AgCuPO4 in Pbca, (001) surface, ending in Ag over O, from the bulk band edges by DFT (r2SCAN) -> E_vac − E_VBM 6.11 eV